Calculated properties

Task: estimate the r2SCAN and r2SCAN+rVV10 result for In7GaP8 (F-43m).
Answer: low-frequency dielectric constant 12.5

Q: What does r2SCAN and r2SCAN+rVV10 give for KPb2Br5 (I4/mcm)?
A: The low-frequency dielectric constant is 28.5.

Q: What does r²SCAN give for orthorhombic dithorium oxide phosphate (Th₂O(PO₄)₂) (Cmce, orthorhombic)?
A: The low-frequency dielectric constant is 9.2.

Q: What does r²SCAN give for triclinic dipotassium dimolybdate (K₂Mo₂O₇) (P1̄, triclinic)?
A: The low-frequency dielectric constant is 10.4.
In the lab, it shows a static permittivity of 7.5 (ceramic, microwave, conventionally sintered).

Task: estimate the r2SCAN and r2SCAN+rVV10 result for monoclinic diarsenic pentasulfide (As₂S₅) (C2/c, monoclinic).
Answer: low-frequency dielectric constant 9.3

Task: estimate the r2SCAN+U and HSE06 result for trigonal Mn₂Na₁₄O₉ (P3̄, trigonal).
Answer: low-frequency dielectric constant 6.5

Task: estimate the r2SCAN and HSE06 result for AuIrF6 (P-1).
Answer: low-frequency dielectric constant 6.7

Task: estimate the r2SCAN+U and HSE06 result for rhombohedral CrY₃O₆ (R3̄, rhombohedral).
Answer: low-frequency dielectric constant 11.7

Q: What does r2SCAN and r2SCAN+rVV10 give for tetragonal Cd₃Cs₇Br₁₃ (I4/mcm, tetragonal)?
A: The low-frequency dielectric constant is 6.9.

Task: estimate the r²SCAN result for monoclinic BeLiN (P2₁/c, monoclinic).
Answer: low-frequency dielectric constant 8.9

Q: What does r²SCAN give for monoclinic Mg₄SrBa₃F₁₆ (Cm, monoclinic)?
A: The low-frequency dielectric constant is 11.3.

Task: estimate the r²SCAN result for Ho(SeO3)Cl (Pnma).
Answer: low-frequency dielectric constant 8.3